Simulation summary

PBEsol on HSE06 geometries gives substitutional Os on the Al site (Os_Al) in wurtzite aluminum nitride (P63mc) (charge +2, spin 1/2, about Cs symmetry, nucleus: Os with 4 N at 1.87 to 2.01 Å, part of the defect and with the most spin) (remark: transition-metal guests' couplings missed their lab check; much of the isotropic part may be the PAW potential's error; the PAW potential made test molecules' isotropic parts too large; the orbital term is left out, and may be large; the isotropic part lacks core polarization) an A_iso(¹⁸⁹Os) of -155 MHz.